First-principles data

formula, symmetry, system, theory, remark, result
Ag4InS8Y3, C2/m, "Co_Ag defect (site 1 of 3), 1 in 8", r2SCAN0, doubtful, theoretical widest gap near the Fermi level 2.127 eV; net spin moment of the cell 2 μB
CdHg5Se2Te4, Cm, "Te_Hg[0] defect (site 3 of 5), 36-atom cell, from the pure elements", rMS-RPBEl, doubtful: it includes the strain energy of another functional's geometry, defect formation energy 1.7 eV
rhombohedral LaGaO3, R-3c, "Nd substituting for La, 12.5% Nd", DFT (PBEsol), -, net spin moment of the cell 3 μB; largest spin moment on one atom 2.900 μB
AlCoNiTa, F-43m, "Zr_Ta defect, 1 in 8", DFT (PBEsol), -, density of states within about 0.4 eV of the Fermi level 0.840 states/eV per atom; spin polarisation near the Fermi level -4.88 %; net spin moment of the cell 1.984 μB; largest spin moment on one atom 0.502 μB
Na2Te2AsPO10, P1, -, MACE-MPA-0 (machine-learned potential), -, volume 15 Å³/atom
Ir5Ge7, I4mm, "neutral Ge vacancy (site 2 of 3), 36-atom cell", vdW-DF-cx, -, density of states within about 0.4 eV of the Fermi level 0.415 states/eV per atom
BeS2Zn, Pmc21, "(010) face, 6.3 Å film", HSEsol, -, theoretical band gap 4.2 eV
CdMgTe2, C2/m, "(010) face, 10.5 Å film", DFT (PBEsol), doubtful, density of states within about 0.2 eV of the Fermi level 0.265 states/eV per atom
Ag3Nb2Pd5Pt2, Cm, -, r2SCAN meta-GGA, -, density 12.53 g/cm³; mean distance to the nearest neighbour 2.742 Å; lattice constant a 8.040 Å; lattice constant b 7.658 Å; lattice constant c 6.485 Å; β of the conventional cell 108.1 °
SSeZn2, P1, "V_S[0] defect (site 3 of 3), 36-atom cell", r2SCAN meta-GGA, -, mean outward shift of the defect site's first shell of neighbours -0.225 Å; largest shift of a host atom 0.642 Å
As3Nb5P3Ta, Imm2, -, r2SCAN meta-GGA, -, density of states within about 0.4 eV of the Fermi level 0.238 states/eV per atom
Ga2Ru3V3, R3m, "(11-20) face, 8.4 Å film", PET-OMAD-S (machine-learned potential), -, surface energy 2.3 J/m2